Within r2SCAN meta-GGA, CaLaZn2 [Fm-3m, #225] is found to have a formation energy of -0.32 eV/atom.

SnRu2Se2Cl4 [C2/m, #12] was studied in r2SCAN meta-GGA, where its formation energy equals -0.58 eV/atom.

Within r2SCAN+rVV10, K2MgSiSe4 [I-42m, #121] is found to have a formation energy of -1.22 eV/atom.

Within r2SCAN meta-GGA, disodium sulfide (Na2S) [C2/c, #15] is found to have a formation energy of -1.18 eV/atom. As measured, Na2S (Fm-3m) has a formation enthalpy of -373.2 kJ/mol, or -1.289 eV/atom (298 K).

In2GaAlO6 [P-6m2, #187] was studied in r2SCAN meta-GGA, where its formation energy equals -2.26 eV/atom.

Within r2SCAN meta-GGA, YCo4Al [Cmmm, #65] is found to have a formation energy of -0.23 eV/atom.

Within r2SCAN meta-GGA, K3VAs2 [Ibam, #72] is found to have a formation energy of -0.55 eV/atom.

As4TeSe5 [P-1] was studied in r2SCAN+rVV10, where its formation energy equals -0.11 eV/atom.

Within r2SCAN meta-GGA, CsMnAu4Ga3 [P1, #1] is found to have a formation energy of -0.29 eV/atom.

UO3·H2O [Cc, #9] (no spin) was studied in r2SCAN+rVV10, where its formation energy equals -2.26 eV/atom. When UO3(H2O) (phase not stated) is measured, the formation enthalpy is -375.4 kcal/mol, or -2.326 eV/atom (298 K).

NH4VHCl2 [Cmcm, #63] was studied in r2SCAN+rVV10, where its formation energy equals -0.76 eV/atom.

Mg2TiPt3 [P4/mmm, #123] was studied in r2SCAN meta-GGA, where its formation energy equals -0.94 eV/atom.

AlCrF5 [C2/m] was studied in r2SCAN+U+rVV10, where its formation energy equals -3.36 eV/atom.

Within r2SCAN+rVV10, UNI [P4/nmm, #129] is found to have a formation energy of -1.64 eV/atom.

Rb2Hg2MnS4 [C2/c] was studied in r2SCAN meta-GGA, where its formation energy equals -0.90 eV/atom.

CsGeBr2F [Cm] was studied in r2SCAN meta-GGA, where its formation energy equals -1.68 eV/atom.

Within r2SCAN meta-GGA, Li8Sr [P4/nnc, #126] is found to have a formation energy of 0.04 eV/atom.

SrP4O11 [P1, #1] was studied in r2SCAN meta-GGA, where its formation energy equals -2.44 eV/atom.

Within r2SCAN0, Rb2TlScF6 [Fm-3m, #225] is found to have a formation energy of -3.37 eV/atom.

Within r2SCAN+U, Mn2Fe3F15 [C2/c, #15] is found to have a formation energy of -2.69 eV/atom.

Within HSEsol, Cs3Sb7 [R3m, #160] is found to have a formation energy of -0.26 eV/atom.

SrSi7P10 [P1] was studied in r2SCAN meta-GGA, where its formation energy equals -0.34 eV/atom.

TlY2Cl7 [Cm, #8] was studied in HSE06 hybrid DFT, where its formation energy equals -2.19 eV/atom.

Within r2SCAN meta-GGA, Li8Sn [R-3, #148] is found to have a formation energy of -0.19 eV/atom.

Within r2SCAN meta-GGA, LiTlHgSe2 [I-4m2, #119] is found to have a formation energy of -0.65 eV/atom.

K2CoMnSe4 [C222, #21] was studied in r2SCAN meta-GGA, where its formation energy equals -0.84 eV/atom.

NiMnSb2O6 [P21/c] was studied in DFT (PBE), where its formation energy equals -1.18 eV/atom.

K2Mn3FeAs4 [P4_2/mcm, #132] was studied in r2SCAN meta-GGA, where its formation energy equals -0.56 eV/atom.

BaSmFe2O5 [P4/mmm] was studied in r2SCAN+U, where its formation energy equals -2.58 eV/atom.

GdAg4Zn [F-43m, #216] was studied in r2SCAN meta-GGA, where its formation energy equals -0.10 eV/atom.

FeNi3B5 [Cmcm] was studied in r2SCAN meta-GGA, where its formation energy equals -0.15 eV/atom.

Within r2SCAN+rVV10, Tl4CdTe3 [Iba2, #45] is found to have a formation energy of -0.36 eV/atom.